DFT results

When a vacancy of Zn in wurtzite ZnO (P63mc) (charge 0, spin 1, about Cs symmetry, nucleus: Zn with 4 O at 1.94 to 2.00 Å, 2.0 Å from the atom with the most spin, mean of 2 alike, the higher in isotropic coupling's size of 2 such) is calculated with DD-PBE0 on HSE06 geometries (remark: the isotropic part lacks core polarization), the isotropic hyperfine coupling constant of ⁶⁷Zn is -9.85 MHz and the ⁶⁷Zn dipolar hyperfine coupling T (A∥ = a_iso + 2T) is -0.99 MHz.